First-principles data

1. orthorhombic Ga4Pt4Mg3 in Immm, orthorhombic: r2SCAN principal component of the electric field gradient at the gallium site -8.99 ×10²¹ V/m², gallium electric field gradient (EFG) asymmetry parameter 0.38, magnitude of the Ga quadrupole coupling constant 37.2 MHz, highest nuclear quadrupole resonance frequency of gallium 19.0 MHz
2. antiperovskite TlTi3C: r2SCAN principal component of the electric field gradient at the titanium site -11.8 ×10²¹ V/m², titanium electric field gradient (EFG) asymmetry parameter 0.00, magnitude of the Ti quadrupole coupling constant 70.3 MHz, highest nuclear quadrupole resonance frequency of titanium 15.1 MHz, principal component of the electric field gradient at the thallium site -0.28 ×10²¹ V/m², thallium electric field gradient (EFG) asymmetry parameter 0.00
3. KBeVTe3 in P21/m: r2SCAN+rVV10 principal component of the electric field gradient at the potassium site -0.51 ×10²¹ V/m², potassium electric field gradient (EFG) asymmetry parameter 0.85, magnitude of the K quadrupole coupling constant 0.746 MHz, highest nuclear quadrupole resonance frequency of potassium 0.416 MHz, principal component of the electric field gradient at the beryllium site -0.168 ×10²¹ V/m², beryllium electric field gradient (EFG) asymmetry parameter 0.02
4. orthorhombic Ba3TeO4Cl2 in Amm2, orthorhombic: r2SCAN principal component of the electric field gradient at the tellurium site -40.9 ×10²¹ V/m², tellurium electric field gradient (EFG) asymmetry parameter 0.00, principal component of the electric field gradient at the oxygen site 9.96 ×10²¹ V/m², oxygen electric field gradient (EFG) asymmetry parameter 0.45, magnitude of the O quadrupole coupling constant 6.16 MHz, highest nuclear quadrupole resonance frequency of oxygen 1.78 MHz
5. orthorhombic La5Si2As2 in Cmce, orthorhombic: r2SCAN+rVV10 principal component of the electric field gradient at the silicon site 3.05 ×10²¹ V/m², silicon electric field gradient (EFG) asymmetry parameter 0.09, principal component of the electric field gradient at the arsenic site 3.11 ×10²¹ V/m², arsenic electric field gradient (EFG) asymmetry parameter 1, magnitude of the As quadrupole coupling constant 23.4 MHz, highest nuclear quadrupole resonance frequency of arsenic 13.5 MHz
6. Hf3Zr3CoAl2 in P-62m: r2SCAN principal component of the electric field gradient at the aluminum site 2.87 ×10²¹ V/m², aluminum electric field gradient (EFG) asymmetry parameter 0.00, magnitude of the Al quadrupole coupling constant 10.2 MHz, highest nuclear quadrupole resonance frequency of aluminum 3.05 MHz
7. tetragonal Zn3AgBa2Ge4 in P-4m2, tetragonal: r2SCAN principal component of the electric field gradient at the barium site 2.62 ×10²¹ V/m², barium electric field gradient (EFG) asymmetry parameter 0.96, magnitude of the Ba quadrupole coupling constant 15.0 MHz, highest nuclear quadrupole resonance frequency of barium 8.55 MHz, principal component of the electric field gradient at the silver site -1.31 ×10²¹ V/m², silver electric field gradient (EFG) asymmetry parameter 0.00
8. tetragonal InNi4Sr2Sb3 in P-4m2, tetragonal: r2SCAN principal component of the electric field gradient at the strontium site 1.67 ×10²¹ V/m², strontium electric field gradient (EFG) asymmetry parameter 0.96, magnitude of the Sr quadrupole coupling constant 12.3 MHz, highest nuclear quadrupole resonance frequency of strontium 1.89 MHz, principal component of the electric field gradient at the indium site -9.54 ×10²¹ V/m², indium electric field gradient (EFG) asymmetry parameter 0.00
9. orthorhombic Sn2CuSr in Cmcm, orthorhombic: r2SCAN principal component of the electric field gradient at the strontium site -1.88 ×10²¹ V/m², strontium electric field gradient (EFG) asymmetry parameter 0.79, magnitude of the Sr quadrupole coupling constant 13.8 MHz, highest nuclear quadrupole resonance frequency of strontium 2.19 MHz, principal component of the electric field gradient at the copper site -1.40 ×10²¹ V/m², copper electric field gradient (EFG) asymmetry parameter 0.02
10. Ag3PS4 in Pmn21: r2SCAN principal component of the electric field gradient at the phosphorus site -0.24 ×10²¹ V/m², phosphorus electric field gradient (EFG) asymmetry parameter 0.01
11. tetragonal Mo4VTa3 in P4/mmm, tetragonal: r2SCAN principal component of the electric field gradient at the vanadium site -0.70 ×10²¹ V/m², vanadium electric field gradient (EFG) asymmetry parameter 0.00, magnitude of the V quadrupole coupling constant 0.885 MHz, highest nuclear quadrupole resonance frequency of vanadium 0.190 MHz
12. monoclinic Ag5Pd2Sr4 in P2/m, monoclinic: r2SCAN principal component of the electric field gradient at the palladium site 11.0 ×10²¹ V/m², palladium electric field gradient (EFG) asymmetry parameter 0.17, magnitude of the Pd quadrupole coupling constant 176 MHz, highest nuclear quadrupole resonance frequency of palladium 52.5 MHz